First-principles data

formula & symmetry & system & functional & remark & result \\
\hline
FeNi3B2 & Fmm2 & +1% uniaxial strain along [010] & AM05 & not the ground state & density of states within about 0.2 eV of the Fermi level 0.800 states/eV per atom; spin polarisation near the Fermi level -27.62 %; largest spin moment on one atom 1.737 μB \\
MnPdPtCo & P4mm & - & PBEsol & - & density of states within about 0.2 eV of the Fermi level 1.378 states/eV per atom; mean Fermi velocity 2.323 10⁵ m/s; spin polarisation near the Fermi level -14.35 %; largest spin moment on one atom 3.156 μB \\
Nd2NiSi3 & P-6m2 & - & PW91 & - & density of states within about 0.2 eV of the Fermi level 4.950 states/eV per atom; spin polarisation near the Fermi level 84.27 %; largest spin moment on one atom 3.159 μB \\
FeNiB2 & Amm2 & - & PBEsol & - & density of states within about 0.2 eV of the Fermi level 0.456 states/eV per atom; mean Fermi velocity 2.971 10⁵ m/s; spin polarisation near the Fermi level 5.64 %; largest spin moment on one atom 0.880 μB \\
Mo3SnS8 & - & 2D sheet & LDA & - & density of states within about 0.2 eV of the Fermi level 0.448 states/eV per atom \\
InGaBSb3 & Imm2 & - & PBEsol & doubtful & density of states within about 0.2 eV of the Fermi level 0.087 states/eV per atom \\
hcp Pt & - & - & PBEsol & - & density of states within about 0.2 eV of the Fermi level 1.952 states/eV per atom; mean Fermi velocity 3.655 10⁵ m/s \\
MgW & Cmmm & +1.5% biaxial strain in the (001) plane & SCAN & - & density of states within about 0.2 eV of the Fermi level 0.518 states/eV per atom; mean Fermi velocity 5.164 10⁵ m/s; energy relative to the unstrained cell 9.312 meV/atom; mean in-plane stress, positive in tension 5.930 GPa \\
NbMoO5 & Amm2 & +2.4% biaxial strain in the (001) plane & LDA & - & density of states within about 0.2 eV of the Fermi level 0.438 states/eV per atom; spin polarisation near the Fermi level 17.00 %; largest spin moment on one atom 0.266 μB \\
AuPbO2 & P6_3/mmc & -0.8% uniaxial strain along [0001] & PBE & - & density of states within about 0.2 eV of the Fermi level 0.367 states/eV per atom; energy relative to the unstrained cell 0.405 meV/atom; uniaxial stress, positive in tension -0.899 GPa \\
NbSe2 & - & 2D sheet, +1% biaxial strain in its plane & GFN1-xTB (tight binding) & - & density of states within about 0.2 eV of the Fermi level 1.595 states/eV per atom; energy relative to the unstrained cell 1.304 meV/atom; mean in-plane stress, positive in tension 0.567 N/m \\
BAs & Fm-3m & - & PW91 & - & density of states within about 0.2 eV of the Fermi level 0.397 states/eV per atom; mean Fermi velocity 12.16 10⁵ m/s \\